Computed values

| Crystal | System | Functional | Remark | Result |
|---|---|---|---|---|
| (110) SrTiO3/LaAlO3 perovskite SL | P2/m phase, 2/2 cation-layer periodicity, no external stress | r2SCAN+rVV10 | not checked against measurements | average bond length at the Sr sites 2.717 Å; shortest nearest-neighbour bond length at Sr sites 2.559 Å; ECN of Sr 11.4; Δr_max(Sr) from the ideal site 0.05 Å; average bond length at the La sites 2.662 Å; shortest nearest-neighbour bond length at La sites 2.508 Å |
| perovskite modification of SrSnO3 | epitaxial (110) film, in-plane biaxial strain of +2%, orthorhombic Pnma | r2SCAN+rVV10 | not checked against measurements | average bond length at the Sr sites 2.686 Å; shortest nearest-neighbour bond length at Sr sites 2.527 Å; ECN of Sr 8.3; Δr_max(Sr) from the ideal site 0.21 Å; average bond length at the Sn sites 2.073 Å; shortest nearest-neighbour bond length at Sn sites 2.061 Å |
| RP-phase Sr3Ti2O7 with 2 Hf_Ti per 2 f.u. | lowest arrangement found, stress-free, space group Cc | r2SCAN+rVV10 | not checked against measurements | average bond length at the Sr sites 2.675 Å; shortest nearest-neighbour bond length at Sr sites 2.445 Å; ECN of Sr 8.4; Δr_max(Sr) from the ideal site 0.16 Å; average bond length at the Ti sites 1.962 Å; shortest nearest-neighbour bond length at Ti sites 1.914 Å |
| Zr-substituted perovskite SrTiO3 (1 Zr on Ti sites per 4 formula units) | epitaxial (110) film, 0% in-plane biaxial strain, P1 symmetry | r2SCAN+rVV10 | not checked against measurements; for one orientation of the dopants | average bond length at the Sr sites 2.730 Å; shortest nearest-neighbour bond length at Sr sites 2.534 Å; ECN of Sr 10.5; Δr_max(Sr) from the ideal site 0.12 Å; average bond length at the Zr sites 2.066 Å; shortest nearest-neighbour bond length at Zr sites 2.049 Å |